ordered Ga$_{0.75}$Al$_{0.25}$P [P-43m, No. 215], $\mathrm{Zn_{i}}$ center, chemically ordered alloy by DD-RSH-CAM (remark: a further charge may be stable; a lower state may be missing; this method missed its lab check) => most positive stable charge 2 e
Al2SbAs [P-4m2], interstitial Ti, an ordered alloy by r2SCAN+rVV10 with HSE06 band edges (remark: a lower state may be missing; a further charge may be stable) => most positive stable charge 2 e, lowest stable charge state q 0.00 e